{"formula": "SiO₂(101) (α-cristobalite, single SiOH: 4.9 nm⁻²)", "case": "surface O atom (bonded to Si, and to Mg of the adsorbate; 0.3 Å below the adsorbate-free surface's top heavy atom) beside the adsorbed product of the step O-Mg(C5H5)* + H2O → O-Mg(OH)* + CpH (earlier: MgCp2 binds at O-H and loses Cp as CpH), θ = 0.61 nm⁻²", "xc": "HSE06 ΔSCF on r2SCAN+rVV10 geometries", "remark": "its lab check passed, but had no case like this; the product may have lower forms", "core-level O 1s binding energy (from the vacuum level of the adsorbate-free surface, calibrated to one measured line) [eV]": 535.91, "core-level O 1s binding-energy shift (relative to the substrate's own line) [eV]": -2.05}